Relaxed structures from a DFT study of Al on Ge's site next to Sb on Ge's site in Ge (Fd-3m); at the measured lattice

They can include metastable forms, forms that only their symmetry keeps from distorting, and reference structures, such as a clean host or a free molecule. Many lattices were held, and may come from another functional. Learned potentials proposed many of the starting structures, and made any amorphous part.

A supercell with the defect (1 Al, 62 Ge and 1 Sb atoms), relaxed in r2SCAN:
64
Lattice="-11.3141 0.0001 0 -0.0001 11.3155 0 0 0 -11.3156" pbc="T T T"
Ge -10.609 0.686 -10.592
Ge -4.959 0.728 -10.599
Ge -7.769 3.537 -10.599
Ge -2.143 3.534 -10.592
Ge -10.606 6.375 -10.599
Ge -4.947 6.371 -10.612
Ge -7.772 9.197 -10.612
Ge -2.101 9.184 -10.599
Ge -6.372 2.117 -9.186
Ge -0.712 2.117 -9.197
Ge -9.189 4.954 -9.196
Ge -3.535 4.961 -9.19
Ge -6.36 7.784 -9.198
Ge -0.712 7.772 -9.186
Ge -9.182 10.609 -9.19
Ge -3.534 10.611 -9.207
Ge -7.775 0.704 -7.783
Ge -2.126 0.703 -7.781
Ge -10.609 3.534 -7.791
Ge -4.959 3.537 -7.789
Ge -7.777 6.367 -7.782
Ge -2.125 6.368 -7.783
Ge -10.606 9.185 -7.789
Ge -4.947 9.197 -7.786
Ge -9.168 2.14 -6.39
Ge -3.566 2.106 -6.38
Ge -6.362 4.954 -6.368
Ge -0.689 4.976 -6.39
Ge -9.189 7.782 -6.368
Ge -3.535 7.776 -6.376
Ge -6.368 10.609 -6.376
Ge -0.723 10.578 -6.38
Ge -10.518 0.633 -5.04
Ge -2.195 3.625 -5.04
Ge -4.959 6.374 -4.952
Ge -7.769 9.185 -4.952
Ge -4.966 0.686 -4.949
Ge -7.767 3.534 -4.948
Ge -10.609 6.377 -4.949
Ge -2.143 9.178 -4.949
Ge -9.168 4.976 -3.554
Ge -3.555 10.589 -3.558
Ge -6.361 2.117 -3.531
Sb -0.736 2.093 -3.506
Ge -3.567 4.966 -3.52
Ge -6.372 7.772 -3.531
Ge -0.712 7.783 -3.531
Ge -9.177 10.578 -3.521
Ge -7.777 0.703 -2.118
Ge -4.966 3.534 -2.101
Ge -7.776 6.368 -2.118
Ge -2.126 6.366 -2.118
Ge -10.609 9.178 -2.101
Ge -4.96 9.184 -2.142
Al -2.248 0.581 -1.995
Ge -10.518 3.626 -2.047
Ge -9.177 2.106 -0.676
Ge -3.555 2.144 -0.688
Ge -6.368 4.961 -0.707
Ge -0.723 4.966 -0.676
Ge -9.182 7.775 -0.707
Ge -3.533 7.793 -0.709
Ge -6.351 10.611 -0.709
Ge -0.685 10.589 -0.688

A supercell with the defect (1 Al, 62 Ge and 1 Sb atoms), relaxed in HSE06:
64
Lattice="-11.3141 0.0001 0 -0.0001 11.3155 0 0 0 -11.3156" pbc="T T T"
Ge -10.608 0.687 -10.592
Ge -4.96 0.727 -10.599
Ge -7.77 3.537 -10.599
Ge -2.142 3.535 -10.592
Ge -10.606 6.374 -10.599
Ge -4.947 6.371 -10.612
Ge -7.773 9.197 -10.612
Ge -2.102 9.184 -10.599
Ge -6.372 2.117 -9.186
Ge -0.711 2.118 -9.198
Ge -9.189 4.954 -9.197
Ge -3.535 4.962 -9.19
Ge -6.36 7.784 -9.198
Ge -0.712 7.772 -9.186
Ge -9.182 10.609 -9.19
Ge -3.533 10.611 -9.208
Ge -7.777 0.703 -7.782
Ge -2.125 0.704 -7.782
Ge -10.61 3.533 -7.791
Ge -4.959 3.537 -7.788
Ge -7.777 6.367 -7.781
Ge -2.125 6.367 -7.782
Ge -10.606 9.185 -7.788
Ge -4.947 9.197 -7.786
Ge -9.169 2.14 -6.389
Ge -3.564 2.106 -6.38
Ge -6.362 4.954 -6.368
Ge -0.689 4.974 -6.389
Ge -9.189 7.782 -6.368
Ge -3.535 7.776 -6.376
Ge -6.368 10.609 -6.376
Ge -0.723 10.579 -6.38
Ge -10.521 0.635 -5.036
Ge -2.193 3.622 -5.036
Ge -4.959 6.374 -4.952
Ge -7.77 9.185 -4.952
Ge -4.966 0.686 -4.949
Ge -7.768 3.533 -4.948
Ge -10.61 6.376 -4.948
Ge -2.142 9.178 -4.949
Ge -9.169 4.974 -3.554
Ge -3.555 10.589 -3.56
Ge -6.36 2.118 -3.532
Sb -0.735 2.094 -3.508
Ge -3.565 4.966 -3.521
Ge -6.372 7.772 -3.531
Ge -0.711 7.784 -3.532
Ge -9.177 10.579 -3.52
Ge -7.777 0.704 -2.118
Ge -4.966 3.535 -2.101
Ge -7.777 6.367 -2.118
Ge -2.125 6.367 -2.118
Ge -10.608 9.178 -2.101
Ge -4.96 9.184 -2.142
Al -2.246 0.582 -1.997
Ge -10.521 3.622 -2.049
Ge -9.177 2.106 -0.678
Ge -3.555 2.146 -0.688
Ge -6.368 4.962 -0.708
Ge -0.723 4.966 -0.678
Ge -9.182 7.776 -0.708
Ge -3.533 7.794 -0.71
Ge -6.35 10.611 -0.71
Ge -0.683 10.589 -0.688

A supercell with the defect (1 Al, 62 Ge and 1 Sb atoms), relaxed in PBEsol:
64
Lattice="-11.3141 0.0001 0 -0.0001 11.3155 0 0 0 -11.3156" pbc="T T T"
Ge -10.608 0.687 -10.59
Ge -4.959 0.729 -10.599
Ge -7.769 3.537 -10.6
Ge -2.141 3.535 -10.59
Ge -10.606 6.375 -10.6
Ge -4.946 6.373 -10.613
Ge -7.771 9.198 -10.613
Ge -2.1 9.184 -10.599
Ge -6.373 2.117 -9.185
Ge -0.712 2.117 -9.196
Ge -9.188 4.955 -9.198
Ge -3.535 4.963 -9.19
Ge -6.359 7.785 -9.199
Ge -0.712 7.771 -9.185
Ge -9.18 10.609 -9.19
Ge -3.532 10.612 -9.21
Ge -7.778 0.704 -7.78
Ge -2.126 0.702 -7.779
Ge -10.609 3.534 -7.793
Ge -4.959 3.537 -7.789
Ge -7.776 6.367 -7.782
Ge -2.124 6.365 -7.78
Ge -10.606 9.185 -7.789
Ge -4.946 9.198 -7.787
Ge -9.169 2.143 -6.388
Ge -3.566 2.107 -6.379
Ge -6.36 4.955 -6.37
Ge -0.686 4.974 -6.388
Ge -9.188 7.784 -6.37
Ge -3.535 7.776 -6.378
Ge -6.368 10.609 -6.377
Ge -0.722 10.578 -6.379
Ge -10.519 0.635 -5.039
Ge -2.194 3.624 -5.039
Ge -4.959 6.375 -4.952
Ge -7.769 9.185 -4.952
Ge -4.968 0.687 -4.95
Ge -7.766 3.534 -4.949
Ge -10.609 6.378 -4.949
Ge -2.142 9.176 -4.95
Ge -9.169 4.974 -3.557
Ge -3.556 10.588 -3.564
Ge -6.362 2.117 -3.531
Sb -0.744 2.085 -3.498
Ge -3.566 4.966 -3.521
Ge -6.373 7.77 -3.531
Ge -0.712 7.782 -3.531
Ge -9.178 10.578 -3.521
Ge -7.779 0.702 -2.117
Ge -4.968 3.535 -2.102
Ge -7.779 6.365 -2.119
Ge -2.127 6.364 -2.117
Ge -10.608 9.176 -2.102
Ge -4.96 9.184 -2.144
Al -2.257 0.571 -1.986
Ge -10.519 3.624 -2.048
Ge -9.177 2.107 -0.677
Ge -3.555 2.151 -0.687
Ge -6.368 4.963 -0.708
Ge -0.722 4.966 -0.677
Ge -9.18 7.776 -0.708
Ge -3.532 7.796 -0.711
Ge -6.348 10.612 -0.711
Ge -0.678 10.588 -0.687

A supercell with the defect (1 Al, 62 Ge and 1 Sb atoms), relaxed in RPBE:
64
Lattice="-11.3141 0.0001 0 -0.0001 11.3155 0 0 0 -11.3156" pbc="T T T"
Ge -10.609 0.688 -10.592
Ge -4.958 0.73 -10.601
Ge -7.769 3.537 -10.6
Ge -2.141 3.534 -10.592
Ge -10.606 6.375 -10.6
Ge -4.945 6.373 -10.614
Ge -7.77 9.199 -10.614
Ge -2.099 9.186 -10.601
Ge -6.373 2.117 -9.185
Ge -0.712 2.117 -9.196
Ge -9.188 4.955 -9.198
Ge -3.536 4.962 -9.191
Ge -6.359 7.784 -9.198
Ge -0.712 7.771 -9.185
Ge -9.181 10.608 -9.19
Ge -3.532 10.612 -9.211
Ge -7.778 0.704 -7.78
Ge -2.126 0.703 -7.78
Ge -10.609 3.534 -7.793
Ge -4.958 3.537 -7.789
Ge -7.776 6.367 -7.782
Ge -2.125 6.365 -7.78
Ge -10.606 9.186 -7.789
Ge -4.945 9.199 -7.788
Ge -9.17 2.144 -6.387
Ge -3.565 2.106 -6.379
Ge -6.36 4.955 -6.369
Ge -0.685 4.973 -6.387
Ge -9.188 7.784 -6.369
Ge -3.536 7.776 -6.376
Ge -6.368 10.608 -6.376
Ge -0.723 10.579 -6.379
Ge -10.521 0.636 -5.036
Ge -2.193 3.622 -5.036
Ge -4.958 6.375 -4.952
Ge -7.769 9.186 -4.952
Ge -4.966 0.688 -4.949
Ge -7.765 3.534 -4.949
Ge -10.609 6.379 -4.949
Ge -2.141 9.177 -4.949
Ge -9.171 4.973 -3.558
Ge -3.551 10.593 -3.561
Ge -6.362 2.117 -3.531
Sb -0.75 2.079 -3.492
Ge -3.566 4.965 -3.52
Ge -6.373 7.771 -3.531
Ge -0.712 7.782 -3.531
Ge -9.178 10.578 -3.52
Ge -7.778 0.703 -2.117
Ge -4.967 3.534 -2.102
Ge -7.779 6.365 -2.119
Ge -2.126 6.365 -2.117
Ge -10.609 9.177 -2.102
Ge -4.958 9.186 -2.145
Al -2.258 0.571 -1.986
Ge -10.521 3.622 -2.05
Ge -9.178 2.106 -0.677
Ge -3.55 2.147 -0.692
Ge -6.368 4.962 -0.707
Ge -0.723 4.966 -0.677
Ge -9.181 7.776 -0.707
Ge -3.532 7.797 -0.711
Ge -6.347 10.612 -0.711
Ge -0.682 10.594 -0.692
